First-principles data

B3LYP-D4/C-PCM with 12 explicit outer waters gives [Pb(CH<sub>2</sub>N<sub>5</sub>)(H<sub>2</sub>O)<sub>4</sub>]+ (solvent: water) (roughly square pyramidal, singlet, ligand bound by 1 ring N; ligand, in any protonation state: 5-aminotetrazolate) a mean bond length from Pb to the ligand's ring N of 2.503 Å, a mean bond length from Pb to water of 2.612 Å, a number of hydrogen bonds donated to the outer waters of 6 and a number of hydrogen bonds accepted from the outer waters of 6.
B3LYP-D4/C-PCM with 12 explicit outer waters gives [Pb(C<sub>3</sub>H<sub>4</sub>N<sub>2</sub>)(OH)(H<sub>2</sub>O)<sub>2</sub>]+ (solvent: water) (seesaw, singlet, ligand bound by 1 ring N, protonated at ring N; ligand, in any protonation state: pyrazole) a mean bond length from Pb to the ligand's ring N of 2.493 Å, a mean bond length from Pb to hydroxide of 2.268 Å, a mean bond length from Pb to water of 2.609 Å, a number of hydrogen bonds donated to the outer waters of 5 and a number of hydrogen bonds accepted from the outer waters of 3.